Simulation summary

With r2SCAN+U, we obtain for Cu$_{2}$Ta$_{2}$Nb$_{2}$O$_{11}$ (space group C2/c) (temperature: 300) a r2SCAN+U BTE mean phonon thermal conductivity at room temperature neglecting phonon-isotope scattering of 2.56 W/m-K, a 4-phonon to total scattering rate ratio τ$_{4ph}$⁻¹/τ$_{tot}$⁻¹ for heat-carrying modes (phonon BTE, r2SCAN+U, 300 K) of 10.8 % and a thermal-conductivity-weighted median phonon mean free path Λ$_{50}$ at room temperature (Boltzmann transport, r2SCAN with Hubbard U) of 6.7 nm.

With r2SCAN+U+rVV10, we obtain for CoMoTeO$_{6}$ (space group P2$_{1}$2$_{1}$2) (remark: without scattering by spins) a r2SCAN+U BTE mean phonon thermal conductivity at room temperature neglecting phonon-isotope scattering of 2.62 W/m-K and a maximum directional κ$_{L}$ at room temperature from the r2SCAN+U phonon Boltzmann transport equation of 3.55 W/m-K.

With r2SCAN+U, we obtain for Mg$_{16}$Ni$_{21}$O$_{40}$ (space group C2/m) (temperature: 300) (remark: without scattering by spins) a r2SCAN+U BTE mean phonon thermal conductivity at room temperature neglecting phonon-isotope scattering of 12.19 W/m-K.

Calculations on Cu$_{2}$TiTa$_{3}$O$_{11}$ (space group Cc) (temperature: 300) with r2SCAN+U (remark: without scattering by spins) yield a r2SCAN+U BTE mean phonon thermal conductivity at room temperature neglecting phonon-isotope scattering of 1.95 W/m-K.

With r2SCAN+U, we obtain for Rb$_{4}$Cu$_{6}$O$_{5}$ (space group P$\bar{6}$2c) (temperature: 300) a r2SCAN+U BTE mean phonon thermal conductivity at room temperature neglecting phonon-isotope scattering of 0.46 W/m-K, a 4-phonon to total scattering rate ratio τ$_{4ph}$⁻¹/τ$_{tot}$⁻¹ for heat-carrying modes (phonon BTE, r2SCAN+U, 300 K) of 28.7 %, a thermal-conductivity-weighted median phonon mean free path Λ$_{50}$ at room temperature (Boltzmann transport, r2SCAN with Hubbard U) of 2.7 nm, a r2SCAN+U phonon thermal conductivity in the a direction at room temperature from Boltzmann transport theory of 0.37 W/m-K and a lattice thermal conductivity along the b axis at room temperature (BTE, r2SCAN+U) of 0.37 W/m-K.

With r2SCAN+U, we obtain for Nd3Ni2TaO9 (space group P21/c) (remark: without scattering by spins) a r2SCAN+U BTE mean phonon thermal conductivity at room temperature neglecting phonon-isotope scattering of 3.22 W/m-K.

With r2SCAN+U, we obtain for VO(SO4) (space group C2) (temperature: 300) (remark: without scattering by spins) a r2SCAN+U BTE mean phonon thermal conductivity at room temperature neglecting phonon-isotope scattering of 6.35 W/m-K.